Simulation summary

Sr6Ca2YO9 (space group P-3m1) by r2SCAN+rVV10 => net magnetic moment μ 0.00 μ_B/atom
In2Sb4Te (space group R-3m) by r2SCAN meta-GGA => net magnetic moment μ 0.00 μ_B/atom
Sn4GeSbI (space group I-4m2) by r2SCANh => net magnetic moment μ 0.00 μ_B/atom
ErReO5 (space group C222_1) by PBE0 (remark: 4f moments left out) => net magnetic moment μ 0.00 μ_B/atom
Zr2Co2SnTe (space group Pmc2_1) by r2SCAN+rVV10 (remark: the magnetic order is undecided) => net magnetic moment μ 0.00 μ_B/atom
L12 Fe3Pd by r2SCAN meta-GGA => net magnetic moment μ 2.31 μ_B/atom
Cu2HgO4 (space group I4_1/amd) by r2SCAN+U => net magnetic moment μ 0.00 μ_B/atom
Ca4NdO5 (space group I4/m) by r2SCAN meta-GGA (remark: 4f moments left out) => net magnetic moment μ 0.00 μ_B/atom
Sr4Al2Ir2SbAsO6 (space group Pc) by r2SCAN meta-GGA => net magnetic moment μ 0.00 μ_B/atom
LiBeF3 (space group C2/c) by r2SCAN meta-GGA => net magnetic moment μ 0.00 μ_B/atom
Rb4LiSn8TeBr19 (space group P1) by HSEsol => net magnetic moment μ 0.00 μ_B/atom
AcGe3 (space group R-3m) by r2SCAN meta-GGA => net magnetic moment μ 0.00 μ_B/atom
Cu5Te4 (space group Pmm2) by r2SCAN meta-GGA => net magnetic moment μ 0.00 μ_B/atom
NbSi2AsP3 (space group R3m) by r2SCAN+rVV10 (remark: the magnetic order is undecided) => net magnetic moment μ 0.10 μ_B/atom
Be2BPN4 (space group I-42m) by HSE06 hybrid DFT => net magnetic moment μ 0.00 μ_B/atom
MgMnS2 (space group P-4m2) by r2SCAN meta-GGA => net magnetic moment μ 0.00 μ_B/atom